Within DFT-r2SCAN, Sc8Te [P-62m, no. 189] is found to have a heat of formation of -0.30 eV atom⁻¹.
Within DFT-r2SCAN, HfRuSn [P-62m] (remark: metallic, and in good metals electrons carry most of the heat) is found to have a ratio of bulk to shear moduli (K/G) of 2.76, a speed of longitudinal sound waves of 4.61 km s⁻¹, a sound velocity v_T (shear mode) of 2.28 km s⁻¹, a mean sound velocity v_m of 2.56 km s⁻¹, a θ_D of 288 K and a lower limit of lattice thermal conductivity of 0.73 W/(m·K).
Within r2SCAN+rVV10, Rb2MoO2S2 [C2/c, no. 15] is found to have a C46 of 1.0 GPa.
Within DFT-r2SCAN, ScCoB4 [Pbam, no. 55] is found to have an ε′(633 nm) of 6.2 and an Im(ε) at 633 nm of 16.
Within DFT-HSE06, FeP2O7 [P21] is found to have a computed minimum direct band gap of 0.82 eV.
Within DFT-r2SCAN, Zr2BiAs [R-3m, no. 166] is found to have an average Zr Bader charge of 1.53 e, an average Bi Bader charge of -1.23 e and an average As Bader charge of -1.83 e.
Sc2IrAl8 [P4/mmm, no. 123] was studied in DFT-r2SCAN, where its nearest-neighbour Ir–Al distance equals 2.50 Å, its distance between nearest aluminum atoms equals 2.75 Å and its nearest-neighbour Sc–Al distance equals 2.89 Å.
Within DFT-r2SCAN, PdAuZn4 [C2/m, no. 12] is found to have an average Bader volume per Pd atom of 18.3 Å^3, an average Bader volume per Au atom of 21.3 Å^3 and an average Bader volume per Zn atom of 13.5 Å^3.
Within DFT-r2SCAN, Pd4AgS [C2/c, no. 15] is found to have a Drude plasma frequency of 3.53 eV, a v_F,rms of 3.98 ×10⁵ m/s, a figure of merit ρ_0λ of 16.5 ×10⁻¹⁶ Ω m², a min. plasma freq. of 3.45 eV, a largest intraband plasma frequency of 3.62 eV and a ρ_0λ along the best axis of 15.8 ×10⁻¹⁶ Ω m².
SrSnWO6 [P-31c, no. 163] was studied in DFT-r2SCAN, where its nearest-neighbour W–O distance equals 1.93 Å, its nearest-neighbour Sn–O distance equals 2.06 Å and its nearest-neighbour Sr–O distance equals 2.56 Å.
Measurements on GdCrO3 (Pnma) find a Curie-Weiss temperature of -20 K (magnetic susceptibility). GdCrO3 [Pnma, no. 62] was studied in DFT-r2SCAN, where its Curie–Weiss θ equals -79 K.
Fe5Al2 [R-3m, no. 166] was studied in DFT-r2SCAN, where its average Bader volume per Fe atom equals 13.9 Å^3 and its average Bader volume per Al atom equals 7.9 Å^3.
Within r2SCAN+U, Np(PO4)Cl [C2/m] is found to have an average volume per atom of 15.1 A^3/atom.
Ti2VRu3 [P4/mmm, no. 123] was studied in DFT-r2SCAN, where its ε_2 at 0.5 eV excluding the intraband (Drude) term equals 35, its ε_2 at 0.75 eV excluding the intraband (Drude) term equals 48, its ε_2 at 1 eV excluding the intraband (Drude) term equals 42, its ε_2 at 1.25 eV excluding the intraband (Drude) term equals 29, its ε_2 at 1.5 eV excluding the intraband (Drude) term equals 27 and its ε_2 at 2 eV excluding the intraband (Drude) term equals 38.
Within r2SCAN+rVV10, Tl3Sr2PaTe6 [C2/m] is found to have a Te 5s orbital occupancy per atom of 1.7, an occupied Te 5s band center relative to the valence band maximum of -10.29 eV, a Te 5p orbital occupancy per atom of 4.6 and an occupied Te 5p band center relative to the valence band maximum of -1.76 eV.
Within DFT-r2SCAN, TiPdPtGa [F-43m, no. 216] is found to have an ε_2 at 3 eV excluding the intraband (Drude) term of 11 and an ε_2 at 5 eV excluding the intraband (Drude) term of 10.